B-doped silica glass with B/Si = 4/15 (simulated as Si30B8O72), one Ar atom, lowest-energy solute site in one amorphous cell, centred 3.02 Å from the nearest atom of the solute-free host, minimum solute–host separation r(Ar–O) = 3.20 Å | r2SCAN+rVV10 (remark: not checked against measurements; the glass is a bond-switching model) | solution energy E_sol (gas-phase reference, negative = bound) -0.25 eV | ΔZPE of dissolution 0.01 eV
interstitially incorporated La in amorphous SiO2, q = 0, ensemble mean over amorphous models, lowest-energy site in each | PBEsol on r2SCAN geometries (remark: not checked against measurements; a learned potential made the glass) | dissolution energy relative to bulk La 0.33 eV | incorporation energy relative to an isolated La atom -4.42 eV
an extra La atom in amorphous silicon oxycarbide with 9% C and no H, charge 0, mean over cells' lowest sites | DFT-r2SCAN (remark: not checked against measurements; the glass is a bond-switching model) | dissolution energy relative to bulk La -0.77 eV | incorporation energy relative to an isolated La atom -4.70 eV
SiO2 in the amorphous state, one CO molecule, lowest-energy solute site in one amorphous cell, centred 3.26 Å from the nearest atom of the solute-free host, minimum solute–host separation r(C–O) = 3.16 Å | r2SCAN+rVV10 (remark: not checked against measurements; a learned potential made the glass) | solution energy E_sol (gas-phase reference, negative = bound) -0.29 eV | ΔZPE of dissolution 0.02 eV
extra lanthanum atom in sp² amorphous BN, defect charge +3, EF at mid-gap, mean over cells (lowest-energy site in each) | r2SCAN+rVV10 on r2SCAN geometries (remark: not checked against measurements; the glass is a bond-switching model; the glass settled further in some cells) | dissolution energy relative to bulk La -1.37 eV | incorporation energy relative to an isolated La atom -5.59 eV
an extra Sn atom in organosilicate glass (SiCOH) with CH2 as a quarter of its bridges, charge 0, mean over cells' lowest sites | DFT-r2SCAN (remark: not checked against measurements; the glass is a bond-switching model) | dissolution energy relative to bulk Sn 1.89 eV | incorporation energy relative to an isolated Sn atom -1.24 eV
a-SiOCN containing 11 at.% H (Si40O40N18C10H14 cell), one N2 molecule, lowest-energy solute site in one amorphous cell, centred 3.18 Å from the nearest atom of the solute-free host, minimum solute–host separation r(N–H) = 2.84 Å | r2SCAN+rVV10 (remark: not checked against measurements; the glass is a bond-switching model; for the intact gas, which may also react with the glass) | solution energy E_sol (gas-phase reference, negative = bound) -0.33 eV | ΔZPE of dissolution 0.02 eV
Ti5Si3 (space group P63/mcm), Zn on Si's site | DFT-r2SCAN (remark: not checked against measurements) | defect formation energy of dissolved Zn, chemical potentials fixed by bulk Zn and bulk Si 1.83 eV
an extra Mo atom in amorphous Ti42C17N41, relaxed from the largest voids, mean over sites | RPBE on r2SCAN geometries (remark: not checked against measurements; a learned potential made the glass) | dissolution energy relative to bulk Mo 0.84 eV
interstitially incorporated Ni in amorphous Al2O3, defect charge +3, EF at mid-gap, mean over cells (lowest-energy site in each) | HSE06 on r2SCAN geometries (remark: not checked against measurements; a learned potential made the glass; charge or spin leaves the guest in some cells; the glass settled further in some cells) | incorporation energy relative to an isolated Ni atom -0.29 eV
interstitial Zn atom in Si-rich hydrogenated amorphous silicon nitride (a-SiN:H) containing 13 at.% H, defect charge +1, EF at mid-gap, mean over cells (lowest-energy site in each) | HSE06 on r2SCAN geometries (remark: not checked against measurements; the glass is a bond-switching model) | incorporation energy relative to an isolated Zn atom 0.98 eV
purple plague (space group Fm-3m, cubic), interstitial nitrogen atom (N_i), preferred site, N chemical potential from N2(g) | PBEsol on rescaled r2SCAN geometries (remark: not checked against measurements) | solution energy without ZPE correction 1.29 eV | solution energy with zero-point vibrational energy (ZPVE) evaluated at the r2SCAN level 1.29 eV
Ni3Si (space group Pm-3m), H trapped at a vacancy of Si, H next to 3 Ni, including the vacancy's formation, H taken from H2 gas, removed Si referred to the pure element | RPBE on rescaled r2SCAN geometries (remark: not checked against measurements) | solution energy without ZPE correction 3.12 eV | solution energy with zero-point vibrational energy (ZPVE) evaluated at the r2SCAN level 3.18 eV
amorphous Si2N2O, one Ar atom, at one cell's lowest site, centred 2.53 Å from the nearest atom of the undisturbed glass, closest contact Ar to O 2.70 Å | PBE0-D3(BJ) on r2SCAN+rVV10 geometries (remark: not checked against measurements; a learned potential made the glass) | solution energy E_sol (gas-phase reference, negative = bound) 0.54 eV
niobium (space group Im-3m, cubic), H at a vacancy trap site, H coordination: 5 Nb, incl. E_f(vacancy), H source: H2 gas | r2SCAN+rVV10 on rescaled r2SCAN geometries (remark: not checked against measurements) | solution energy without ZPE correction 2.10 eV | solution energy with zero-point vibrational energy (ZPVE) evaluated at the r2SCAN level 2.11 eV
hydrogen-free silicon oxycarbide glass with 9 atomic percent carbon (simulated as Si42C10O64), one Ne atom, lowest-energy solute site in one amorphous cell, centred 2.92 Å from the nearest atom of the solute-free host, minimum solute–host separation r(Ne–O) = 2.92 Å | PBE0-D3(BJ) on r2SCAN+rVV10 geometries (remark: not checked against measurements; the glass is a bond-switching model) | solution energy E_sol (gas-phase reference, negative = bound) -0.07 eV
Ti2CN (space group I41/amd, No. 141), Ag atom occupying a N lattice site, an ordered alloy | optB86b-vdW on r2SCAN geometries (remark: not checked against measurements) | E_sol(Ag) vs. bulk Ag and N2 7.75 eV
bridged organosilica glass (SiCOH) with 25% CH2 and 75% O bridges (simulated as Si32C16O48H32), one H2O molecule, lowest-energy solute site in one amorphous cell, centred 2.22 Å from the nearest atom of the solute-free host, minimum solute–host separation r(H–O) = 1.92 Å | r2SCAN on r2SCAN+rVV10 geometries (remark: not checked against measurements; the glass is a bond-switching model) | solution energy E_sol (gas-phase reference, negative = bound) -0.40 eV
Nb4N3 (space group I4/mmm, tetragonal), copper atom occupying a nitrogen lattice site (CuN), most favorable crystallographically distinct site, rich conditions limited only by the pure elements or spontaneous vacancies, no other intermetallics or compounds included | PBEsol on r2SCAN geometries (remark: not checked against measurements) | heat of solution of bulk copper at the Nb-rich limit 3.21 eV | heat of solution of bulk copper at the N-rich limit 5.92 eV
tungsten carbide (space group P-6m2, hexagonal), interstitial lithium atom (Li_i) | RPBE on r2SCAN geometries (remark: not checked against measurements) | dissolution energy of Li, referenced to bulk Li 2.67 eV
hydrogenated amorphous silicon-carbon alloy (a-SiC:H) with 42 at.% H (model composition Si40C44H60), one N2 molecule, lowest-energy solute site in one amorphous cell, centred 2.3 Å from the nearest atom of the solute-free host, minimum solute–host separation r(N–H) = 2.43 Å | PBE0-D3(BJ) on r2SCAN+rVV10 geometries (remark: not checked against measurements; the glass is a bond-switching model) | solution energy E_sol (gas-phase reference, negative = bound) 0.01 eV
dititanium nitride (space group P42/mnm, tetragonal), platinum atom occupying a titanium lattice site (PtTi), rich limits from the elemental reference phases or the onset of spontaneous vacancy formation, neglecting secondary compound phases | PBEsol on r2SCAN geometries (remark: not checked against measurements) | heat of solution of bulk platinum at the Ti-rich limit 2.84 eV | heat of solution of bulk platinum at the N-rich limit 0.63 eV
Al3Sc (space group Pm-3m), Rh on Sc's site | DFT-r2SCAN (remark: not checked against measurements) | defect formation energy of dissolved Rh, chemical potentials fixed by bulk Rh and bulk Sc 0.93 eV
nickel monosilicide (space group Pnma, orthorhombic), interstitial iron atom (Fe_i) | PBEsol on r2SCAN geometries (remark: not checked against measurements; it pushes an atom of Ni off its site) | dissolution energy of Fe, referenced to bulk Fe 0.75 eV
titanium carbide (space group Fm-3m, cubic), interstitial boron atom (B_i), energetically preferred site, surrounded by 4 C and 4 Ti, B chemical potential from rhombohedral α-B | r2SCAN+rVV10 on rescaled r2SCAN geometries (remark: not checked against measurements) | solution energy without ZPE correction 1.97 eV
TiAlN2 (space group I41/amd), Na on Al's site, an ordered alloy | RPBE on r2SCAN geometries (remark: not checked against measurements) | defect formation energy of dissolved Na, chemical potentials fixed by bulk Na and bulk Al 1.54 eV
titanium nitride (space group Fm-3m, cubic), boron trapped by the titanium vacancy, relative to the defect-free crystal, B adjacent to 3 N, B2H6 as B source and H2 as by-product, pure Ti as reservoir for the removed Ti | DFT-r2SCAN (remark: not checked against measurements) | solution energy without ZPE correction 4.60 eV | dissolution energy including zero-point vibrational energy 4.30 eV
organosilicate glass (SiCOH) with CH3/Si = 2/3 (Si27C18O45H54 model), one Ar atom, lowest-energy solute site in one amorphous cell, centred 2.71 Å from the nearest atom of the solute-free host, minimum solute–host separation r(Ar–H) = 2.83 Å | rev-vdW-DF2 on r2SCAN+rVV10 geometries (remark: not checked against measurements; the glass is a bond-switching model) | solution energy E_sol (gas-phase reference, negative = bound) -0.12 eV
NiAl (space group Pm-3m), O trapped at a vacancy of Al, O next to 4 Al and 1 Ni, one Ni atom moved from its own site to a site of Al, including the vacancy's formation, O taken from O2 gas, removed Al referred to the pure element | DFT-r2SCAN (remark: not checked against measurements) | solution energy without ZPE correction 0.21 eV | dissolution energy including zero-point vibrational energy 0.23 eV
cobalt (space group P63/mmc, hexagonal), interstitial boron atom (B_i), ferromagnetic, lowest-energy site, B coordinated by 6 Co, referenced to B2H6 with H2 released | PBEsol on rescaled RPBE geometries (remark: the same calculation in RPBE missed its lab check on heats of solution) | solution energy without ZPE correction 0.69 eV | ZPE-corrected solution energy (ZPE from RPBE) 0.38 eV
additional Co atom in F-doped silica glass (SiOF) with 7% F, defect charge +1, EF at mid-gap, mean over cells (lowest-energy site in each) | PBEsol on r2SCAN geometries (remark: not checked against measurements; the glass is a bond-switching model) | dissolution energy relative to bulk Co 3.63 eV | incorporation energy relative to an isolated Co atom -2.19 eV
hydrogenated amorphous silicon carbon nitride (SiCN:H) with 21 at.% H (model composition Si46N32C26H28), one Ne atom, lowest-energy solute site in one amorphous cell, centred 2.54 Å from the nearest atom of the solute-free host, minimum solute–host separation r(Ne–H) = 2.55 Å | r2SCAN on r2SCAN+rVV10 geometries (remark: not checked against measurements; the glass is a bond-switching model) | solution energy E_sol (gas-phase reference, negative = bound) -0.06 eV